We ran DFT (r2SCAN) on monoclinic C2 N1 O3 Ti6 (space group C2/m) and found that its N 2p electron count per atom (filled states) is 4.2 and its barycentre of the filled part of the N 2p band referenced to the Fermi energy is -5.76 eV.
We ran DFT (r2SCAN) on TiCo2Al3 (space group P4/mmm) and found that its magnetization M is 0.00 μ_B/atom.
When tetragonal K1 Np1 O4 Rb1 (space group I4mm) is calculated with DFT (r2SCAN), the shortest Np–O distance is 1.90 Å, the shortest Rb–O distance is 2.79 Å and the shortest K–O distance is 2.88 Å.
We ran hybrid DFT (HSE06) on monoclinic Ag1 Cs3 O8 P2 (space group C2/m) and found that its calculated minimum vertical gap between the valence and conduction bands is 1.95 eV and its calculated band gap including spin-orbit coupling is 1.88 eV.